{"compound": "Rb2LiRhCl6", "space_group": "P-3m1", "system": "(10-10) surface, 6.0 Å film", "method": "DFT-PBEsol", "electron affinity χ [eV]": 3.49}
{"compound": "(110) tetragonal Pb3S2Se surface", "space_group": "I4/mmm", "system": "11.9 Å thick film", "method": "PBE0@PBE", "electron affinity χ [eV]": 2.82}
{"compound": "tetragonal LuOs2Si2", "space_group": "I4/mmm", "method": "DFT (r2SCAN)", "remark": "doubtful: it includes the strain energy of another functional's geometry", "enthalpy of formation [eV atom⁻¹]": -0.75}
{"compound": "orthorhombic SiGe7", "space_group": "Cmm2", "system": "P_Ge (site 4 of 4), (110)-oriented, in-plane biaxial strain of -1%, 1 of 28 sites doped", "method": "DFT-PBE", "remark": "doubtful: it includes the strain energy of another functional's geometry", "substitutional energy [eV]": 0.36}